Formula & System & Functional & Remark & Result \\
\hline
Ge(110) surface with each topmost Ge atom bonded to one H atom & etch step (*Ge)(*GeH)GeF2 + HCl(g) → (*GeH)GeClF2 + *GeH (HCl breaking the Ge-Ge back bond; once the site has reacted with 1 HF), in-plane cell area of 1.36 nm² & RPBE//r2SCAN+rVV10 & r2SCAN+rVV10 missed its lab check on barriers & E(TS) − E(adsorbed reactants) 1.77 eV; energy of the transition state with respect to the infinitely separated reactants 1.78 eV; activation energy of the reverse reaction 2.35 eV \\
fivefold-coordinated site on ScF$_{3}$(100) & ligand transfer F* + SiCl3(CH3) → Cl* + SiFCl2(CH3), which hands Cl to a top Sc atom (originally bonded to 5 F), cell area 1.62 nm² & RPBE//r2SCAN+rVV10 & r2SCAN+rVV10 missed its lab check on barriers; the barrier may be largely the molecule's release from another site & forward activation barrier starting from the adsorbed reactant 0.69 eV; E$_{TS}$ − E$_{separated}$ reactants 0.85 eV; backward barrier from the adsorbed product state 0.52 eV \\
bare zinc-blende ZnS(110) & etch step CH2F2(g) → CH2F (on 1 S) + F (on 1 Zn) (CH2F2 breaking its C-F bond), cell area 1.22 nm² & rev-vdW-DF2//r2SCAN+rVV10 & not checked against measurements & forward activation barrier starting from the adsorbed reactant 1.24 eV; E$_{TS}$ − E$_{separated}$ reactants 0.94 eV; E$_{a}$,rev 0.86 eV; overall energy barrier (largest energy rise from any state to any later state) 1.24 eV \\
a-Hf$_{2}$Si$_{2}$O$_{5}$N$_{2}$ & reaction Si-O + NH3 → Si-NH2 + H-O of one molecule with one Si-O bond, at one 1.61 Å bond picked for a low product, with the attacked Si bonded to 3 O and 1 N, and the leaving O to 1 Si and 1 Hf at an angle of 97° to the bond & rev-vdW-DF2 on r2SCAN+rVV10 geometries & barely checked against measurements; a learned potential made the glass; other bonds change too; probably about 0.2 eV too low, to judge by coupled cluster on molecules; the search is unsure in glasses with a metal; the highest of 2 saddles; includes the molecule's move from another atom, where it may react more easily & barrier height from the molecule's lowest-energy configuration adjacent to the bond 1.15 eV \\
a-HfSiO$_{4}$ & reaction Si-O + HBr → Si-Br + H-O of one molecule with one Si-O bond, at the bond giving the lowest saddle point located & PBE0-D3(BJ) on r2SCAN+rVV10 geometries & barely checked against measurements; a learned potential made the glass; probably about 0.2 eV too low, to judge by coupled cluster on molecules; the search is unsure in glasses with a metal; the molecule may have easier ways to react; counts from a state in which the molecule or bond has already parted; the attacked bond doesn't fully break; a higher saddle may lie on the way; the molecule is no longer intact at the start & barrier height from the molecule's lowest-energy configuration adjacent to the bond 0.57 eV \\
hydroxylated monoclinic HfO2(-111), with 2.3 terminal OH and 2.3 bridging OH per nm² & reaction O-Sn(NMe2)3* + H2O → O-Sn(NMe2)2(OH)* + HNMe2 (co-reactant's ligand exchange; following O-H* + Sn(NMe2)4 → O-Sn(NMe2)3* + HNMe2; the grafted Sn is bonded to two O of the surface), 1.31 nm² cell & r2SCAN+rVV10 & this method missed its lab check on barriers; a higher saddle may lie on the way; the barrier may be largely the molecule's release from another site & surface reaction barrier from the adsorbed reactant, E$_{act}$ 1.23 eV; E$_{TS}$ − E(separated reactants) -0.14 eV; backward barrier from the adsorbed products 0.73 eV \\
F/Si(100)-(2×1) with F-Si-Si-F dimers & etch step F2(g) → 2 F (together on the site's own Sn), with the surface's Si-Sn parted, and Si-F formed, and Sn-F parted (the first reaction of F2 near the Sn-Si dimer bond of (*Si)2(*SiF)SnF; Sn in place of the reacting Si atom), in-plane cell area of 1.18 nm² & r2SCAN+rVV10 & this method missed its lab check on barriers; another bond may react more easily; no saddle was found & kinetic barrier from the starting point of the reaction pathway 0.00 eV \\
otherwise clean (110)-oriented GaAs surface & reaction Ga(C2H5)2* → GaC2H5* + H* + C2H4(g) (β-hydride elimination; the group's β H atom goes to a surface Ga atom that is three or more bonds from its site) at two bonded surface atoms (Ga-H and As-Ga(C2H5)2), surface supercell of 1.35 nm² & r2SCAN+rVV10 & not checked against measurements & E$_{a}$ 1.31 eV; backward barrier from the adsorbed products 0.50 eV; energetic span δE, max(E$_{j}$ − E$_{i}$) with state j after state i, desorption included 1.45 eV \\
amorphous SiO2 with 4.1 F per nm² & etch step (*O)3SiF + HF(g) + NH3(g) → (*O)2SiF2 + *OH + NH3(g) (HF breaking the Si-O back bond, with NH3 as the proton's relay), at the Si that starts bonded to F at 1.56, O at 1.61, O at 1.62 and O at 1.64 Å, whose 1.64 Å bond breaks, 1.45 nm² cell & HSE06-D3(BJ)//r2SCAN+rVV10 with a ωB97M-V cluster correction & r2SCAN+rVV10 missed its lab check on barriers; one patch of a glass that a learned potential made; one site of one small amorphous model; the surface is metastable, as it has a lower form & E(TS) − E(adsorbed reactants) 0.39 eV; energy of the transition state with respect to the infinitely separated reactants -0.78 eV; backward barrier from the surface-bound products 1.17 eV; maximum energy increase from any state to any later state along the reaction path, counting desorption 0.76 eV \\
hydroxylated wurtzite ZnO(0001) with 5.6 bridging OH/nm² & reaction O-InMe(dmp)* + H2O → O-In(OH)(dmp)* + CH4 (co-reactant's ligand exchange; following O-H* + InMe2(dmp) → O-InMe(dmp)* + CH4; the grafted In is bonded to one O and one OH of the surface; dmp = 3-dimethylaminopropyl), surface supercell of 1.08 nm² & r2SCAN+rVV10 & this method missed its lab check on barriers; a higher saddle may lie on the way; other bonds change too; the polar slab has an unscreened field; the reference surface relaxed to a lower form & surface reaction barrier from the adsorbed reactant, E$_{act}$ 1.44 eV; E$_{TS}$ − E(separated reactants) 0.36 eV; backward barrier from the adsorbed products 1.06 eV; energetic span δE, max(E$_{j}$ − E$_{i}$) with state j after state i, desorption included 1.44 eV \\
bare monoclinic WO3(001) & reaction HfCl4 → HfCl3* + Cl* (dissociative adsorption), 1.08 nm² cell & rev-vdW-DF2//r2SCAN+rVV10 & r2SCAN+rVV10 missed its lab check on barriers; the saddle may be that of another motion & highest minimum-to-saddle barrier 0.52 eV; E$_{TS}$ − E(separated reactants) -0.70 eV; E$_{rev}$‡, largest minimum-to-saddle rise 0.10 eV; overall activation energy, largest rise from any state to a later one 0.52 eV \\
unpassivated InAs(110) surface & etch step (*As)2(*AsH)InBr → the surface without it + InBr(g) (InBr leaving; once the site has reacted with 1 HBr), cell area 1.57 nm² & rev-vdW-DF2//r2SCAN+rVV10 & not checked against measurements; the products lie above the transition state; the saddle covers only part of the step & E$_{a}$ 1.71 eV; highest overall barrier between any state and a later state, with the desorption step counted 1.94 eV \\